Calculated properties

amorphous indium gallium oxide with an atomic In:Ga ratio of 3:1, O atom (bonded to 1 In and 2 Ga; to 2 In and 1 Ga without the defect; 2.46 Å from the defect) at an O vacancy holding one H (charge -1; as H on metal; the missing O was bonded to 2 In and 1 Ga; nearest metals In at 2.0 Å, In at 2.0 Å, In at 3.4 Å, In at 3.4 Å and In at 3.5 Å) by HSE06 on r²SCAN geometries (remark: such values missed their lab check; a learned potential made the glass; metals trap two of the electrons, and in HSE06 such forms are almost never as stable as charge +1) → ¹⁷O NMR quadrupolar coupling parameter C_Q 5.81 MHz
amorphous InGaZnO4 (cooled at 270 K/ps), O atom (bonded to 1 In, 2 Ga and 1 Zn at 1.90 to 2.27 Å), defect-free, quenched sample 7 by HSE06 on r²SCAN geometries (remark: such values missed their lab check; a learned potential made the glass; the sign means little, as η is near 1) → ¹⁷O NMR quadrupolar coupling parameter C_Q -2.20 MHz